Calculated properties

Q: What does transition-state theory on r²SCAN+rVV10 give for an isolated Co adatom on Cu(110) under 1.5% biaxial compressive strain (remark: not checked against measurements)?
A: The hopping rate per path in the second easiest direction at 25 °C is 2.5e-12 s⁻¹, the hopping rate per path in the second easiest direction at 100 °C is 1.9e-07 s⁻¹, the hopping rate per path in the second easiest direction at 250 °C is 0.068 s⁻¹ and the hopping rate per path in the second easiest direction at 400 °C is 82 s⁻¹.

Task: estimate the PBEsol on rescaled r²SCAN geometries result for an additional He atom in a-Ta<sub>2</sub>N (in one cell, at the most stable site, with nearby atoms Ta 2.20, N 2.23, N 2.40, N 2.49, Ta 2.78 Å away, without zero-point energy) (remark: not checked against measurements; a learned potential made the glass).
Answer: dissolution energy at the most stable site per atom, from He gas 1.39 eV

Q: What does HSE06 on r²SCAN geometries give for silicon on the antimony sublattice at the Al-core 30° Shockley partial dislocation in AlSb (space group F-43m, no. 216) (Burgers vector 1/6⟨112⟩, line along ⟨110⟩, glide plane (111), core structure: glide set, with its core atoms paired along the line, one defect per 17.5 Å of line) (remark: the same calculation in r2SCAN missed its lab check in Si; only the best place tried, as it's hardly bound or is repelled; includes the potential of a charged line, which depends on the cell)?
A: The segregation energy to the dislocation for charge state -1, sign chosen so that positive means attraction is -0.06 eV.

Q: What does rev-vdW-DF2 give for the band of the antisymmetric Ga-N stretch of N bonded to three Ga and Hf (mixed with the motion of the slab's own bonds; Ga-N stretch of N bonded to three Ga and Hf; the 2nd highest in wavenumber of 3 such; 2 modes per cell) at the reacting site after the step HfCl4 → HfCl3* + Cl* on bare GaN(10-10) (cell area 1.0 nm²) (remark: the product may have lower forms)?
A: The mean bond length ⟨r⟩ of the stretching bonds is 1.979 angstrom.

Task: estimate the rev-vdW-DF2 result for hydrogen loss from adsorbed SiH<sub>2</sub>I<sub>2</sub> (SiH<sub>2</sub>I<sub>2</sub>* → SiHI<sub>2</sub>* + H*) on the Si/Ti-terminated C54-TiSi<sub>2</sub>(131) slab with bulk axes a < b < c (remark: it probably has a faster way to split).
Answer: Si-H separation at the saddle point for the dissociating bond 2.12 angstrom, TS imaginary mode frequency with a frozen slab (absolute value) 692 cm-1, q<sub>Bader</sub>(ads) at the TS -1.02 e and ΔZPE‡ (forward) -0.09 eV

Task: estimate the optB86b-vdW on r²SCAN geometries result for V migration by the vacancy mechanism in Ti2AlN (space group P63/mmc) (on Al's site, paired with a vacancy of Al) (remark: the same calculation in r2SCAN missed its lab check; an upper bound).
Answer: E<sub>a</sub> for diffusion at constant c<sub>v</sub> 0.89 eV

Q: What does DFT-r2SCAN give for a vacancy on the Si sublattice at the Pd-terminated (11-20) surface of Fe<sub>2</sub>P-type Pd<sub>2</sub>Si (ideal bulk truncation, energetically most favorable termination) (remark: not checked against measurements; its lowest form is Pd vacancy plus Pd on Si's site; a lower path may exist; this ideal face wouldn't be stable in equilibrium; the crystal distorts easily, so it may depend on the cell)?
A: The magnitude of the imaginary phonon frequency at the diffusion saddle point, across [001] is 2.6 THz.

Q: What does r²SCAN with HSE06 band edges give for a Mn<sub>i</sub> center in rhombohedral AlF<sub>3</sub> (remark: a lower state may be missing; a further charge may be stable; the guest may have taken a host atom's site)?
A: The lowest stable charge state is -1 e.

Task: estimate the PBEsol on rescaled r²SCAN geometries result for a free-standing wire, 1.35 nm across and running along [110], of CoSi (space group P2<sub>1</sub>3, no. 198) (84 atoms/cell, cell formula Co<sub>42</sub>Si<sub>42</sub>).
Answer: largest local magnetic moment on any atom 1.12 Bohr magnetons, minimum atomic magnetic moment m<sub>min</sub> (negative when opposite to the largest moment) -0.44 Bohr magnetons and sum of local magnetic moments per 84-atom cell 6.19 Bohr magnetons

Task: estimate the DFT-HSE06 result for a Hf<sub>Si</sub>-Ge<sub>Si</sub> pair in beta-Si<sub>3</sub>N<sub>4</sub> (charge -1, spin 1/2, about C1 symmetry, nucleus: Si with 4 N at 1.65 to 1.74 Å, 3.09 Å from the atom with the most spin) (remark: this charge is never the stable one).
Answer: atomic spin population (Voronoi partitioning) 0.014 electrons, local s-channel spin population (PAW-sphere projection) 0.006 electrons, spin-up minus spin-down p occupation in the atom's PAW sphere 0.008 electrons and N<sub>d</sub>↑ − N<sub>d</sub>↓ in the atom's PAW sphere 0.001 electrons

Q: What does DFT-r2SCAN give for TaC (space group Fm-3m) (in shear on (110) along [1-10], other stresses relaxed) (remark: past the first instability in r2SCAN)?
A: The shear force per unit deformed area at 24.5% shear strain is 36.5 GPa.

Task: estimate the RPBE//r²SCAN+rVV10 result for the reaction AsH3(g) → AsH2* + H* (dissociative adsorption; AsH2 goes to the Ge atom and H to the Sn atom) at the two atoms of one dimer (bare Ge and bare Sn) on otherwise H-covered Ge(001)-2×1 (2.56 nm² cell) (remark: r2SCAN+rVV10 missed its lab check on barriers; a lower path may exist).
Answer: surface reaction barrier from the adsorbed reactant, E<sub>act</sub> 0.81 eV, apparent barrier referenced to separated reactants 0.59 eV and reverse reaction barrier 1.38 eV

Q: What does TASK give for V_O + S near the interface of a-Al<sub>2</sub>O<sub>3</sub> on a-In<sub>3</sub>GaZn<sub>2</sub>O<sub>8</sub> (within non-crystalline In<sub>3</sub>GaZn<sub>2</sub>O<sub>8</sub>, 0.4 Å from interface no. 1) (remark: one site in one model; shallow levels aren't counted; the passivant doesn't stay bonded at the defect; includes a wider rearrangement of the stack; a more oxidized form may be more stable; its depth differs with its charge)?
A: The thermodynamically stable charge state with E<sub>F</sub> at the valence band maximum of amorphous In<sub>3</sub>GaZn<sub>2</sub>O<sub>8</sub> is 6 e.

Task: estimate the B3LYP-D4/C-PCM result for Si–Br bond scission by HF<sub>2</sub>⁻(aq) in the Si(SiH<sub>3</sub>)<sub>3</sub>–Br cluster representing a halogen-etched Si surface (no further explicit waters, etchant at 1 mol/L, associative path) (remark: this method missed its lab check; rough, as its top isn't a saddle; with so few waters the barrier may be far off).
Answer: G(top) − G(bottom) at 25 °C for the two points that set the ωB97M-V barrier 32.7 kJ mol⁻¹

Q: What does r²SCAN+rVV10 in VASP give for a single Ni adatom on Al(111) under 3% of biaxial compression (remark: not checked against measurements)?
A: The E<sub>d</sub> (hopping, easiest direction) is 0.034 eV.

Q: What does DFT-r2SCAN give for V_O defect in the interface region of HfSiO<sub>4</sub> on Si(001) (0.9 Å into the amorphous HfSiO4 from interface 1, the upper (001) face of Si against HfSiO4, total charge +1, reaction: among the atoms of Si-H-Si, a step that breaks Si-H and forms Si-Si, O-Hf and O-H) (remark: one path at one site in one model; not checked against measurements)?
A: The reaction energy (negative = exothermic) is -0.11 eV.

Q: What does rev-vdW-DF2 give for a bilayer of GaSe-type Ga2SSe (Se-Ga-Ga-S from the bottom) on ZrS2 in AbC BccB stacking (atomic planes listed from the bottom, A/B/C for anions, layers strained to share one in-plane unit cell) (remark: not checked against measurements)?
A: The potential step (top vacuum minus bottom vacuum) is -180.0 mV, the frequency of the shearing vibration between rigid layers is 13.0 cm-1 and the rigid-layer LBM frequency is 33.2 cm-1.

Task: estimate the rev-vdW-DF2 result for cyclo[C(CC)CHCHCHCH] on Mo(110) at a preadsorbed O coverage of 10.7 nm⁻² (surface cell area 1.12 nm²) (remark: the layer rearranges into a higher form than its reference, and a lower one may exist; the layer has a lower arrangement that the search missed).
Answer: net adsorbate charge (Bader partitioning of the electron density) -1.36 e, Δφ on adsorption -0.54 eV and highest harmonic vibrational frequency of the adsorbate 3153 cm-1

Q: What does PBEsol (partly with r²SCAN force constants) + T-matrix give for a F<sub>P</sub> center in GaP (net charge +2, off-centre F in the optimised geometry) (remark: not checked against measurements; the defect's scattering is probably a little low; a charged defect's resonance can depend on the cell's size)?
A: The f<sub>res</sub>,min from the phonon scattering phase shifts, sharp or broad resonance is 2.2 THz.

Q: What does r²SCAN+rVV10 give for 4H-SiC(0001), with one H on each top Si atom, after replacing 3.1 H per nm² by Br (0.98 nm² cell) (remark: from a provisional projection; on the hexagonally stacked one of this polytype's two terraces)?
A: The mean ICOHP of the intact Si–C back bonds before modification, for surface Si bonded to 1 Br of the added atoms is -7.02 eV and the ⟨ICOHP⟩ of intact Si–C backbonds, after modification, surface Si with 1 added Br is -7.17 eV.

Task: estimate the r²SCAN+rVV10 result for S/NiSi(010) (coverage 10.6 atoms nm⁻², clean starting surface, Pnma cell with b shortest) (1.13 nm² surface cell) (remark: a rebuilt layer, which a real surface needn't reach; the starting surface has a lower form).
Answer: pre-modification mean Bader charge of surface Ni that becomes bonded to 2 added S -0.50 e, average Bader charge on surface Ni atoms with 2 added S, after surface modification -0.07 e, mean Ni–Si back-bond length before modification, for back bonds that stay intact, surface Ni bonded to 2 of the added S 2.259 angstrom and final mean length of surviving Ni–Si back bonds at surface Ni coordinated by 2 added S 2.314 angstrom

Task: estimate the TASK on r²SCAN+rVV10 geometries result for tetragonal (P4mm) PbTiO<sub>3</sub>(001) sandwiched between short-circuited Al(001) electrodes (16 cation planes thick, ending in TiO2 below and PbO above, fcc Al strained to fit the film, abrupt single-domain model, at the bottom electrode) (remark: the same calculation in r2SCAN+rVV10 missed its lab check; carriers spilled into the film in r2SCAN+rVV10, so barriers and fields reflect a pinned band edge, not the interface; an electrode reconstructed; sensitive to the k-mesh; includes any change in the interface's bonding).
Answer: Φ<sub>n</sub>(P away from electrode) − Φ<sub>n</sub>(P toward electrode) 0.32 eV

Task: estimate the r²SCAN+rVV10 result for bilayer α-In<sub>2</sub>Se<sub>3</sub>-type In<sub>2</sub>S<sub>3</sub> with both fourfold sides at the interface, sliding from AcBbA BcCaB to AcBbA CaAbC stacking (layers pressed together at 4 GPa, registry given from bottom to top, anions as capital letters) (remark: not checked against measurements; a layer's own planes slip at some shifts, so it may keep its form only by symmetry).
Answer: lattice const. (fixed to the 1L value) 3.868 angstrom, electrostatic potential step change (top − bottom, in vacuum) -72.1 mV and switchable P_2D (half the absolute change in vertical dipole per area) 0.319 pC/m

Q: What does r²SCAN+rVV10 give for the ligand transfer F* + Si(CH3)3(NMe2) → NMe2* + SiF(CH3)3, which hands NMe2 to a top Al atom (originally bonded to 2 O and 2 F) on fluorinated α-Al2O3(0001), with 10.2 F per nm² (1.37 nm² cell) (remark: the starting site has a lower form)?
A: The d(N–Al) of the new bond in the product is 1.74 angstrom.

Q: What does DD-r²SCAN give for a Si<sub>Y</sub>-Hf<sub>Y</sub> pair in bixbyite Y<sub>2</sub>O<sub>3</sub> (charge-state-specific ground-state geometry) (remark: its two charges lie on unlike sites or axes; not checked against measurements)?
A: The (−1/0) thermodynamic transition level above the valence band edge is 5.85 eV, the pressure dependence of the (0/-1) level above E<sub>V</sub>, d(E<sub>T</sub> − E<sub>V</sub>)/dP is 56 meV/GPa and the pressure coefficient of the (0/-1) transition level relative to the conduction band, as depth below the CBM is -27 meV/GPa.

Q: What does DFT-HSE06 give for Cu interstitial migration in rutile GeO<sub>2</sub> (space group P4<sub>2</sub>/mnm, no. 136) (path: the lowest for long-range travel along one line, charge +1) (remark: a rival form or path lies close; not checked against measurements)?
A: The ΔP<sub>min</sub>, lowest principal value of the transition-state elastic dipole tensor less the orientational average of the ground-state one (P > 0 for expansion) is -2.4 eV, the middle principal value of the elastic dipole difference between the transition state and the orientational average of the ground state, positive for expansion is 0.4 eV and the largest eigenvalue of ΔP<sub>ij</sub> = P<sub>ij</sub>(saddle) − ⟨P<sub>ij</sub>(ground state)⟩ averaged over orientations (positive for lattice expansion) is 6.6 eV.

Task: estimate the PBEsol on HSE06 geometries result for a Pt<sub>Al</sub> center in AlN (charge 0, spin 3/2, about C3v symmetry, nucleus: Al with 4 N at 1.87 to 1.89 Å, 3.1 Å from the atom with the most spin, mean of 3 alike) (remark: the isotropic part lacks core polarization).
Answer: isotropic component of the aluminum-27 hyperfine interaction 2.05 MHz and ²⁷Al anisotropic hyperfine constant b (A∥ = a + 2b) 0.54 MHz

Task: estimate the r²SCAN on HSE06 geometries result for Ga on Mg's site next to Ga on Mg's site in MgO (space group Fm-3m) (charge -1, spin 1/2, about C2h symmetry, nucleus: Ga with 5 O at 2.13 to 2.44 Å, part of the defect and with the most spin, mean of 2 alike) (remark: this charge is never the stable one).
Answer: e²qQ/h for ⁶⁹Ga 7.65 MHz and atomic spin population (Voronoi partitioning) 0.258 electrons

Q: What does DFT-r2SCAN give for (110) cleavage of SnBaO<sub>3</sub> (space group Pm-3m, no. 221) (cubic perovskite, symmetric cleavage that splits one layer's atoms between the two halves, both faces O-terminated) (remark: this cut was chosen for its relaxed work, and a flat one may break fewer bonds)?
A: The traction at a rigid opening displacement of 1.05 Å is 19.8 GPa, the traction at a rigid opening displacement of 1.4 Å is 14.3 GPa, the traction at a rigid opening displacement of 1.9 Å is 8.11 GPa, the traction at a rigid opening displacement of 2.6 Å is 3.43 GPa and the traction at a rigid opening displacement of 3.6 Å is 1.02 GPa.

Task: estimate the r²SCAN ΔSCF result for a H<sub>i</sub>-Si<sub>B</sub> pair in h-BN (at the measured lattice, charge 0, atom: N with 3 B at 1.45 to 1.46 Å, 2.9 Å from the defect) (remark: such values missed their lab check).
Answer: N 1s BE shift vs. pristine crystal 0.12 eV, initial-state component of the nitrogen 1s XPS chemical shift, referenced to the defect-free host 0.18 eV and core-hole screening component of the nitrogen 1s XPS chemical shift vs. the defect-free crystal -0.06 eV

Q: What does DFT-r2SCAN give for a Zn atom (bonded to 4 O; 2.86 Å from the defect) at an O vacancy (charge +2; the missing O was bonded to 2 Ga and 1 Zn; nearest metals Zn at 2.1 Å, Ga at 2.4 Å, Zn at 2.9 Å, Ga at 2.9 Å and In at 3.1 Å) in amorphous InGaZnO4 (remark: not checked against measurements; a learned potential made the glass; without the cell's charged background, about 0.2 eV higher per unit of positive charge; with the core hole its sign may differ)?
A: The initial-state ΔBE(Zn 1s) vs. the Zn mean in the defect-free film is 0.35 eV and the initial-state contribution to the Zn 1s binding energy shift, referenced to the same atom with no defect present is 0.16 eV.

Task: estimate the PBEsol ΔSCF on HSE06 geometries result for a Si atom (bonded to 2 O at 1.59 to 1.62 Å, 1 Ge at 2.37 Å and 1 Si at 2.37 Å; bonded to the added O; 0.4 Å into the Si0.75Ge0.25 from the Si0.75Ge0.25/SiO2 interface at the channel's upper face) at a Si dangling bond (backed by one Ge, one O and one Si) with added O (charge -1; 0.3 Å into the amorphous SiO2 from the Si0.75Ge0.25/SiO2 interface at the channel's upper face) in a stack of HfO<sub>2</sub>/SiO<sub>2</sub> bilayer on (001)-oriented Si<sub>0.75</sub>Ge<sub>0.25</sub> epitaxially strained to the Si lattice (remark: atoms' shifts narrowly missed their lab check; one small model of the interface; the alloy is an ordered stand-in; the frozen core made Si's shifts 12% too large in test molecules).
Answer: Si 2p CLS vs. the same atom with the defect absent 0.21 eV, Si 2p ΔBE, initial-state part (with defect minus without, same atom) 0.09 eV and screening part of the defect-induced Si 2p core-level shift (same atom, with vs. without the defect) 0.12 eV